- InSb4Te7 in P-3m1, neutral B interstitial, 36-atom cell, from the pure elements: MS0 (remark: doubtful: it includes the strain energy of another functional's geometry) formation energy 1.84 eV
- Al₃In₂P₂As₃ in Cm, monoclinic, sulfur replacing phosphorus (next to 4 Al), site fraction 1/6: DFT (PBEsol) energy of substitution 0.23 eV
- InAuMg in F-43m, cubic, tin replacing indium, site fraction 1/16: r2SCAN meta-GGA lattice constant a 6.454 angstrom, ⟨d_NN⟩ (dopant site, 4-fold coordination) 2.785 angstrom, ΔV/V (per-atom volumes) -0.041 %
- Ag₂CaSrAs₂ (11-20) in P-3m1, trigonal, d_slab = 11.1 Å: DFT (PBEsol) WF 3.78 eV
- TiMgLi₂O₄ in I-4m2, tetragonal, neutral oxygen-site vacancy (6-fold site), 40 atoms per supercell, pure elements as reference: MACE-MPA-0 (machine-learned potential) formation energy 5.43 eV
- Al₄In₄P₃As₅ in Cm, monoclinic, cadmium replacing indium (site 2 of 4), site fraction 1/8: r2SCAN meta-GGA lattice constant a 13.59 angstrom, lattice parameter b 4.061 angstrom, lattice parameter c 14.37 angstrom, ⟨d_NN⟩ (dopant site, 4-fold coordination) 2.615 angstrom, ΔV/V (per-atom volumes) -0.189 %
- Ag₂BaSiS₂Te₂ (100) in C2, monoclinic, d_slab = 10.7 Å: DFT (PBEsol) surface energy 0.22 J m⁻²
- Au₂RhSc₃ in P4/mmm, tetragonal, neutral gold-on-rhodium antisite, 24 atoms per supercell, pure elements as reference: DFT (PBEsol) formation energy 0.44 eV
- TaCr3S8 in R-3m, neutral S vacancy (next to 3 Cr), 24-atom cell: r2SCAN meta-GGA mean outward relaxation of the nearest neighbours around the defect 0.162 angstrom, maximum atomic displacement in the host lattice 0.203 angstrom
- Ga₇Ir₂Sc in Fmmm, orthorhombic, mercury replacing gallium (4-fold site), site fraction 1/21: DFT (PBEsol) energy of substitution 0.93 eV
- Pt₇Mg₃ in C2/m, monoclinic: EAM (force field) frequency of the lowest Γ-point optical mode (negative values denote imaginary frequencies) 44.41 cm⁻¹
- Rh₆In₃B₂Sn₂ in P-62m, hexagonal, neutral tin-site vacancy, supercell of 26 atoms: HSE06 hybrid DFT near-Fermi-level density of states (DOS, window half-width ≈ 0.4 eV) 0.325 states/eV per atom